Calculated properties

Q: What does r2SCAN+D3(BJ)-ATM give for a N substitutional on O (N_{O}) in Cs3TeO3F3 in R3 (substitution level 1/9)?
A: The net spin magnetisation per cell is 1 Bohr magnetons and the largest atomic spin magnetic moment is 0.715 Bohr magnetons.

Q: What does DFT-PBEsol give for Au substituting for V in Mg3V2O8 in Cmce (1 in 4) (remark: doubtful: the moment doesn't fit the electron count, so bands are partly filled on this k-mesh)?
A: The net spin magnetisation per cell is 1.5 Bohr magnetons and the largest atomic spin magnetic moment is 0.336 Bohr magnetons.

Task: estimate the N12 result for Cu substituting for Cd (site 1 of 3) in Mg2Cd3ZnS6 in P3m1 (1 in 12) (remark: doubtful: the moment doesn't fit the electron count, so bands are partly filled on this k-mesh).
Answer: net spin magnetisation per cell 0.776 Bohr magnetons and largest atomic spin magnetic moment 0.270 Bohr magnetons

Task: estimate the DFT (LDA) result for N substituting for O (site 1 of 2) in K2Zn3O4 in C2/c (1 in 16).
Answer: net spin magnetisation per cell 1 Bohr magnetons and largest atomic spin magnetic moment 0.553 Bohr magnetons

Task: estimate the DFT-PBEsol result for a Be substitutional on Si (Be_{Si}) in zircon (ZrSiO4) (12.5% Be doping).
Answer: net spin magnetisation per cell 1.928 Bohr magnetons and largest atomic spin magnetic moment 0.268 Bohr magnetons

Q: What does DFT-PBEsol give for a neutral Ge vacancy (next to 4 Si) in SnSi2Ge3 in P63mc (36-atom cell) (remark: doubtful)?
A: The net spin magnetisation per cell is 0.250 Bohr magnetons and the largest atomic spin magnetic moment is 0.041 Bohr magnetons.

Q: What does LDA+U give for a Nb substitutional on vanadium (Nb_{V}) in UV2O6 in P-31m (25% Nb doping)?
A: The net spin magnetisation per cell is 8 Bohr magnetons and the largest atomic spin magnetic moment is 1.302 Bohr magnetons.

Task: estimate the DFT-PBEsol result for a neutral vacancy on the Y sublattice (V_{Y}) in YScN2 in R-3m (supercell of 28 atoms) (remark: doubtful: the moment doesn't fit the electron count, so bands are partly filled on this k-mesh).
Answer: net spin magnetisation per cell 1.352 Bohr magnetons and largest atomic spin magnetic moment 0.175 Bohr magnetons

Task: estimate the DFT-PBEsol result for a Cs substitutional on Ba (Cs_{Ba}) (site 3 of 3) in Ba4Nb2O9 in P6_3/m (substitution level 1/8).
Answer: net spin magnetisation per cell 1 Bohr magnetons and largest atomic spin magnetic moment 0.233 Bohr magnetons

Q: What does DFT-PBEsol give for a neutral vacancy on the As sublattice (V_{As}) in Na4BaAs2 in R-3m (supercell of 28 atoms)?
A: The net spin magnetisation per cell is 0.922 Bohr magnetons and the largest atomic spin magnetic moment is 0.029 Bohr magnetons.

Task: estimate the DFT-r2SCAN result for a neutral vacancy on the Zn sublattice (V_{Zn}) in MgZn3Se4 in P-43m (supercell of 32 atoms) (remark: doubtful: the moment doesn't fit the electron count, so bands are partly filled on this k-mesh).
Answer: net spin magnetisation per cell 0.890 Bohr magnetons and largest atomic spin magnetic moment 0.117 Bohr magnetons

Task: estimate the r2SCAN+D3(BJ) result for a neutral interstitial Li atom (Li_{i}) in tellurium tetrabromide (TeBr4) in P-1 (supercell of 30 atoms).
Answer: net spin magnetisation per cell 1.001 Bohr magnetons and largest atomic spin magnetic moment 0.394 Bohr magnetons